Within PET-OMat-S (machine-learned potential), ordered NiGe0.5Si0.5 (space group Pmm2) is found to have a minimum optical phonon frequency ω_min at the Γ point (imaginary modes negative) of 139.7 1/cm.

rock-salt ScN (space group Fm-3m) ((001) in-plane biaxial strain of +2.4%) was studied in GGA-PBEsol, where its minimum optical phonon frequency ω_min at the Γ point (imaginary modes negative) equals 222.0 1/cm.

Na3As (space group Fm-3m) (uniaxial [110] strain of -1.5%) was studied in r²SCAN, where its minimum optical phonon frequency ω_min at the Γ point (imaginary modes negative) equals 94.36 1/cm.

Within GGA-PBEsol, Ti3Al (space group P63/mmc) is found to have a minimum optical phonon frequency ω_min at the Γ point (imaginary modes negative) of 144.5 1/cm.

A free-standing 2D crystal of HgBr2 was studied in GGA-PBEsol, where its minimum optical phonon frequency ω_min at the Γ point (imaginary modes negative) equals 16.11 1/cm.

Within r²SCAN, LiLaIn6 (space group P4/mmm) is found to have a minimum optical phonon frequency ω_min at the Γ point (imaginary modes negative) of 49.94 1/cm.

Within GGA-PBE, ZnHgS2 (space group P-4m2) is found to have a minimum optical phonon frequency ω_min at the Γ point (imaginary modes negative) of 29.03 1/cm.

Within MACE-MPA-0+D3(BJ) (machine-learned potential), In2Ga3AlN6 (space group Cm) is found to have a minimum optical phonon frequency ω_min at the Γ point (imaginary modes negative) of 86.57 1/cm.

Within GGA-PBEsol, LiCdP (space group F-43m) (cell parameters taken from LiZnP) is found to have a minimum optical phonon frequency ω_min at the Γ point (imaginary modes negative) of 286.9 1/cm, a one-third of the trace of the high-frequency dielectric tensor of 9.925, an orientationally averaged refractive index in the long-wavelength limit of 3.150 and an extraordinary minus ordinary refractive index of 0.000.

YAlPAs (space group R3m) was studied in GGA-PBE, where its minimum optical phonon frequency ω_min at the Γ point (imaginary modes negative) equals 40.53 1/cm.

BiSbSe4 (space group P-6m2) was studied in PET-MAD-S 1.6 (machine-learned potential), where its minimum optical phonon frequency ω_min at the Γ point (imaginary modes negative) equals -40.30 1/cm.

RbYS2 (space group R-3m) was studied in PET-OMAD-S (machine-learned potential), where its minimum optical phonon frequency ω_min at the Γ point (imaginary modes negative) equals 75.97 1/cm.

ordered HgS0.5Se0.5 (space group P-4m2) was studied in GGA-PBEsol, where its minimum optical phonon frequency ω_min at the Γ point (imaginary modes negative) equals 19.04 1/cm.

K8SeO3 (space group Pm-3m) was studied in GGA-PBE, where its minimum optical phonon frequency ω_min at the Γ point (imaginary modes negative) equals -49.27 1/cm, its one-third of the trace of the high-frequency dielectric tensor equals 3.321, its orientationally averaged refractive index in the long-wavelength limit equals 1.822 and its extraordinary minus ordinary refractive index equals 0.000.

Within GGA-PBE, GaBAsSb (space group R3m) is found to have a minimum optical phonon frequency ω_min at the Γ point (imaginary modes negative) of 27.50 1/cm.

Within PET-OMat-S (machine-learned potential), SrIn2Ag (space group P4/mmm) (uniaxial [100] strain of -1.5%) is found to have a minimum optical phonon frequency ω_min at the Γ point (imaginary modes negative) of 65.21 1/cm.